Calculations on ReSbOF₁₀ (Cmmm) with r²SCAN+rVV10 yield a rhenium electric field gradient (V_zz) of 8.65 ×10²¹ V/m², a rhenium electric field gradient (EFG) asymmetry parameter of 0.02, an absolute value of the nuclear quadrupole coupling constant of rhenium of 406 MHz, a frequency of the uppermost Re NQR line of 122 MHz, an antimony electric field gradient (V_zz) of 14.1 ×10²¹ V/m² and an antimony electric field gradient (EFG) asymmetry parameter of 0.02. With DFT-r2SCAN, we obtain for BaRhIrGa₂ (I-4m2) a gallium electric field gradient (V_zz) of 3.76 ×10²¹ V/m², a gallium electric field gradient (EFG) asymmetry parameter of 0.94, an absolute value of the nuclear quadrupole coupling constant of gallium of 15.5 MHz and a frequency of the uppermost Ga NQR line of 8.84 MHz. With DFT-r2SCAN, we obtain for TaVCr₄ (F-43m) a tantalum electric field gradient (V_zz) of 0.00 ×10²¹ V/m², a vanadium electric field gradient (V_zz) of 0.00 ×10²¹ V/m², a chromium electric field gradient (V_zz) of -1.82 ×10²¹ V/m², a chromium electric field gradient (EFG) asymmetry parameter of 0.00, an absolute value of the nuclear quadrupole coupling constant of chromium of 6.60 MHz and a frequency of the uppermost Cr NQR line of 3.30 MHz. With DFT-r2SCAN, we obtain for SrSn(SO₄)₂ (P-3) a strontium electric field gradient (V_zz) of -6.96 ×10²¹ V/m², a strontium electric field gradient (EFG) asymmetry parameter of 0.00, an absolute value of the nuclear quadrupole coupling constant of strontium of 51.4 MHz, a frequency of the uppermost Sr NQR line of 8.56 MHz, a tin electric field gradient (V_zz) of -3.89 ×10²¹ V/m² and a tin electric field gradient (EFG) asymmetry parameter of 0.00. Calculations on ordered K₀.₅Li₀.₅VO₃ (C2/c) with DFT-r2SCAN yield a potassium electric field gradient (V_zz) of 2.22 ×10²¹ V/m², a potassium electric field gradient (EFG) asymmetry parameter of 0.23, an absolute value of the nuclear quadrupole coupling constant of potassium of 3.23 MHz, a frequency of the uppermost K NQR line of 1.63 MHz, a lithium electric field gradient (V_zz) of -0.101 ×10²¹ V/m² and a lithium electric field gradient (EFG) asymmetry parameter of 0.35. With DFT-r2SCAN, we obtain for Ca₆Al₇O₁₆F (I-42d) a fluorine electric field gradient (V_zz) of 2.61 ×10²¹ V/m² and a fluorine electric field gradient (EFG) asymmetry parameter of 0.00. With r²SCAN+U, we obtain for Tl₃MnV₂F₉ (P-3m1) a manganese electric field gradient (V_zz) of -0.079 ×10²¹ V/m², a manganese electric field gradient (EFG) asymmetry parameter of 0.00, an absolute value of the nuclear quadrupole coupling constant of manganese of 0.629 MHz, a frequency of the uppermost Mn NQR line of 0.189 MHz, a vanadium electric field gradient (V_zz) of 0.016 ×10²¹ V/m² and a vanadium electric field gradient (EFG) asymmetry parameter of 0.00. Calculations on SrZn₂Ga₂ (I4/mmm) with DFT-r2SCAN yield a strontium electric field gradient (V_zz) of 2.37 ×10²¹ V/m², a strontium electric field gradient (EFG) asymmetry parameter of 0.00, an absolute value of the nuclear quadrupole coupling constant of strontium of 17.5 MHz, a frequency of the uppermost Sr NQR line of 2.91 MHz, a zinc electric field gradient (V_zz) of -1.96 ×10²¹ V/m² and a zinc electric field gradient (EFG) asymmetry parameter of 0.00.